Calculated properties

Formula  Space group  Method  Remark  TaAsO$_5$–NbAsO$_5$ mixing energy (Pnma endmembers as reference) [meV/atom]
orthorhombic ordered Ta$_{0.5}$Nb$_{0.5}$AsO$_5$  Pmc2$_1$, #26  r2SCAN meta-GGA  doubtful: it includes the strain energy of another functional's geometry  -0.091